Q: What does B3LYP-D4/C-PCM give for the aqueous cleavage of the Si-O bond of Si(CH3)(OH)2-OSiH3 (a cluster model of a low-k organosilicate) by HO2⁻ (keeping its O-O bond) (associative pathway, 3 additional explicit waters, etchant concentration 1 mol/L) (remark: this method missed its lab check)?
A: The ΔG at 25 °C from the lower to the upper of the two points defining the ωB97M-V barrier is 76.5 kJ mol⁻¹.

Task: estimate the B3LYP-D4/C-PCM result for H3PO4-assisted hydrolysis of the Si–O bond in Si(CH3)2(OH)-OSi(OH)3 (a low-k organosilicate cluster model) in aqueous solution (associative pathway, 3 additional explicit waters, etchant concentration 1 mol/L) (remark: this method missed its lab check).
Answer: ΔG at 25 °C from the lower to the upper of the two points defining the ωB97M-V barrier 93.9 kJ mol⁻¹

Q: What does B3LYP-D4/C-PCM give for the Si–O bond-breaking reaction of the SiO2 model cluster Si(OH)2F-OSi(OH)3 with HF and H3PO4 in water (3 additional explicit water molecules, 1 M preassociated etchant, associative pathway) (remark: this method missed its lab check)?
A: The ΔG at 25 °C from the lower to the upper of the two points defining the ωB97M-V barrier is 35.2 kJ mol⁻¹.

Task: estimate the B3LYP-D4/C-PCM result for the aqueous cleavage of the Sn-O bond of Sn(OH)3-OSn(OH)3 (a cluster model of SnO2) by two HF (3 further explicit waters, etchant at 1 mol/L, its parts already together, a path on which the metal first binds the new group) (remark: this method missed its lab check; the metal has fewer neighbors than in many solids, so may react far more easily than its film; the metal may hold too few waters; ωB97M-V's barriers on metals are below measured ones; forms with a further bridge, which can be much lower, were left out).
Answer: ΔG at 25 °C from the lower to the upper of the two points defining the ωB97M-V barrier 68.0 kJ mol⁻¹